Simulation summary

crystal, space group, case, method, remark, electron affinity [eV]
Cd2ZnSeTe2(010) surface, "Cmc21, no. 36", 7.6 Å slab, r2SCAN, -, 3.8
CsLiPbSe2, C2/m, "(110) surface, 8.6 Å film", HSE06, -, 1.6
HgGeSe(110) surface, "Pmn21, no. 31", 13.3 Å slab, HSE06, -, 4.4
BaCa3Se4, P4/mmm, "(110) surface, 6.1 Å film", EV93, -, 1.6
Tl2ZrSe3(010) surface, "P21/m, no. 11", 8.0 Å slab, r2SCAN, -, 3.5
Sr2ZnSb2, Cmc21, "(100) surface, 6.9 Å film", r2SCAN, -, 3.2
KCl3, P-1, "(001) surface, 15.2 Å film", mTASK, -, 4.0
NaGaSi(11-20) surface, "P63/mmc, no. 194", 4.1 Å slab, r2SCAN, -, 2.5
AuAlS2(001) surface, "C2/c, no. 15", 5.8 Å slab, HSE06, -, 3.5
bismuth oxyselenide(100) surface, "C2/c, no. 15", 16.5 Å slab, r2SCAN+D4, -, 2.9
CsLuTe2(11-20) surface, "R-3m, no. 166", 8.8 Å slab, LDA, -, 2.7
GaSF, R3m, "sheet, 1 layer", TASK, doubtful, 2.4